## GaSe2 [P-1, #2]
r²SCAN+rVV10 results
stiffness coefficient c44: 16.7 GPa
stiffness coefficient c55: 11.1 GPa
stiffness coefficient c66: 12.5 GPa
stiffness coefficient c14: 0.6 GPa
stiffness coefficient c15: 4.9 GPa
stiffness coefficient c16: 2.0 GPa

## Y3Rh2Si4 [C2/m, #12]
r²SCAN results
stiffness coefficient c46: 1.4 GPa